Simulation summary

crystal & symmetry & case & functional & density of states within about 0.4 eV of the Fermi energy [states/eV per atom] \\
\hline
Ge5Si3C6 & Cm & P substituting for Ge (site 4 of 5), 1 in 15 & DFT (r2SCAN) & 0.134 \\
Cr2 Mn1 V1 & I4/mmm & - & optB86b-vdW & 0.806 \\
Bi1 O4 Ti1 & Cmcm & - & DFT (r2SCAN) & 0.612 \\
L12 Pt$_{3}$Al & - & cadmium incorporated on the aluminum sublattice (CdAl), 1 in 8 & DFT (PBEsol) & 0.628 \\